O4 Ti1 Zr1 (R-3m, no. 166) by PBE -> mean electron effective mass 0.93 electron masses
La1 O8 Ta2 Y1 (P2, no. 3), -0.5% uniaxial strain along [010] by PBE -> mean electron effective mass 1.79 electron masses
Hf2 O10 Zr3 (R-3m, no. 166) by r2SCAN -> mean electron effective mass 1.14 electron masses
Br6 Pb1 Rb2 Sr1 (P2_1/c, no. 14) by PBE -> mean electron effective mass 0.39 electron masses
As2 Mg1 Si1 (Pna2_1, no. 33) by AM05 -> mean electron effective mass 0.38 electron masses
Ba1 Ca1 Hf2 O6 (P4mm, no. 99) by PBE -> mean electron effective mass 0.56 electron masses
Ga1 In2 N5 Sc2 (R3m, no. 160), +1% biaxial strain in the (0001) plane by PBEsol -> mean electron effective mass 0.35 electron masses
O9 Pb2 Sr1 Ti3 (Amm2, no. 38) by r2SCAN -> mean electron effective mass 0.81 electron masses
WMoS4 (R3m) by GFN1-xTB (tight binding) (remark: doubtful: it relaxed to a cell whose proportions differ from the given one's by over 8%) -> mean electron effective mass 0.86 electron masses
Nb1 O8 Ta1 Y2 (P2, no. 3), at 8 GPa by PBEsol (remark: doubtful: the k-points may have missed a band edge, or a crossing of bands) -> mean electron effective mass 3.04 electron masses
Ag1 Lu1 Nb4 O12 (P-1, no. 2) by vdW-DF-C09 -> mean electron effective mass 1.80 electron masses
La1 O6 Sc2 Y1 (R32, no. 155) by r2SCAN -> mean electron effective mass 0.93 electron masses